Hf9Re4As (P63/mmc, No. 194) | r²SCAN, for the best-conducting or the mean polarisation (remark: above a zero of ε1 at 0.46 eV that is too damped to count) | lowest plasmon energy for the electric field along the most conductive direction or averaged over directions 19.98 eV
LaGaBiSb (C2221) | r²SCAN+rVV10, for the best-conducting or the mean polarisation (remark: above a zero of ε1 at 1.86 eV that is too damped to count) | lowest plasmon energy for the electric field along the most conductive direction or averaged over directions 13.96 eV
Fe5Ni (Cmmm) | r²SCAN, for the best-conducting or the mean polarisation (remark: above a zero of ε1 at 7.08 eV that is too damped to count) | lowest plasmon energy for the electric field along the most conductive direction or averaged over directions 16.04 eV
PuVSi3 (P63/mmc) | r²SCAN, for the best-conducting or the mean polarisation (remark: above a zero of ε1 at 4.11 eV that is too damped to count) | lowest plasmon energy for the electric field along the most conductive direction or averaged over directions 17.48 eV
full-Heusler Ni2HfSn (Fm-3m) | r²SCAN, for the best-conducting or the mean polarisation (remark: above a zero of ε1 at 0.76 eV that is too damped to count) | lowest plasmon energy for the electric field along the most conductive direction or averaged over directions 17.81 eV
TiNiZn3 (Pm-3m, No. 221) | r²SCAN, for the best-conducting or the mean polarisation (remark: above a zero of ε1 at 0.32 eV that is too damped to count) | lowest plasmon energy for the electric field along the most conductive direction or averaged over directions 13.76 eV
Ta4FeGa (P3m1, No. 156) | r²SCAN, for the best-conducting or the mean polarisation (remark: above a zero of ε1 at 0.12 eV that is too damped to count) | lowest plasmon energy for the electric field along the most conductive direction or averaged over directions 20.50 eV
Ho2Mg (I4/mmm, No. 139) | r²SCAN+rVV10, for the best-conducting or the mean polarisation (remark: above a zero of ε1 at 1.66 eV that is too damped to count) | lowest plasmon energy for the electric field along the most conductive direction or averaged over directions 12.15 eV
Zr6RuO (R-3, No. 148) | r²SCAN, for the best-conducting or the mean polarisation (remark: above a zero of ε1 at 0.88 eV that is too damped to count) | lowest plasmon energy for the electric field along the most conductive direction or averaged over directions 15.52 eV
PrRe4Si2 (Cmmm, No. 65) | r²SCAN, for the best-conducting or the mean polarisation (remark: above a zero of ε1 at 0.72 eV that is too damped to count) | lowest plasmon energy for the electric field along the most conductive direction or averaged over directions 18.41 eV
TbTe (Fm-3m, No. 225) | r²SCAN, for the best-conducting or the mean polarisation (remark: above a zero of ε1 at 2.35 eV that is too damped to count) | lowest plasmon energy for the electric field along the most conductive direction or averaged over directions 13.82 eV
LiSc3O4 (Pm-3m, No. 221) | r²SCAN, for the best-conducting or the mean polarisation | lowest plasmon energy for the electric field along the most conductive direction or averaged over directions 3.06 eV
MoFeSi (Pnma, No. 62) | r²SCAN, for the best-conducting or the mean polarisation (remark: above a zero of ε1 at 1.34 eV that is too damped to count) | lowest plasmon energy for the electric field along the most conductive direction or averaged over directions 22.09 eV
Ni15O16 (R-3m, No. 166) | r²SCAN, for the best-conducting or the mean polarisation | lowest plasmon energy for the electric field along the most conductive direction or averaged over directions 0.46 eV
Li2CuSn (F-43m, No. 216) | r²SCAN, for the best-conducting or the mean polarisation | lowest plasmon energy for the electric field along the most conductive direction or averaged over directions 2.26 eV
YNiAl2 (Cmcm, No. 63) | r²SCAN, for the best-conducting or the mean polarisation (remark: above a zero of ε1 at 1.04 eV that is too damped to count) | lowest plasmon energy for the electric field along the most conductive direction or averaged over directions 14.74 eV
Bi4AsSe7 (P-3m1, No. 164) | r²SCAN, for the best-conducting or the mean polarisation (remark: above a zero of ε1 at 0.30 eV that is too damped to count) | lowest plasmon energy for the electric field along the most conductive direction or averaged over directions 16.80 eV
Ca2PrRh (Pnma, No. 62) | r²SCAN, for the best-conducting or the mean polarisation (remark: above a zero of ε1 at 0.91 eV that is too damped to count) | lowest plasmon energy for the electric field along the most conductive direction or averaged over directions 10.55 eV
Pt5Te4 (P21/c) | r²SCAN, for the best-conducting or the mean polarisation (remark: above a zero of ε1 at 2.73 eV that is too damped to count) | lowest plasmon energy for the electric field along the most conductive direction or averaged over directions 17.88 eV
mu-Ta7Fe6 | r²SCAN, for the best-conducting or the mean polarisation (remark: above a zero of ε1 at 0.21 eV that is too damped to count) | lowest plasmon energy for the electric field along the most conductive direction or averaged over directions 21.42 eV
InHf3N2 (P63/mmc, No. 194), wavelength: 633, thickness: 10 | r²SCAN, for the best-conducting or the mean polarisation (remark: above a zero of ε1 at 0.58 eV that is too damped to count) | lowest plasmon energy for the electric field along the most conductive direction or averaged over directions 15.10 eV
Li2SrZn2Si2 (R-3m, No. 166) | r²SCAN, for the best-conducting or the mean polarisation (remark: above a zero of ε1 at 0.55 eV that is too damped to count) | lowest plasmon energy for the electric field along the most conductive direction or averaged over directions 12.65 eV
Tm2Co3Ga9 (Cmcm, No. 63) | r²SCAN, for the best-conducting or the mean polarisation (remark: above a zero of ε1 at 0.90 eV that is too damped to count) | lowest plasmon energy for the electric field along the most conductive direction or averaged over directions 15.73 eV
Zr3S (Cmcm, No. 63), wavelength: 633, thickness: 10 | PBEsol, for the best-conducting or the mean polarisation (remark: above a zero of ε1 at 0.81 eV that is too damped to count) | lowest plasmon energy for the electric field along the most conductive direction or averaged over directions 18.61 eV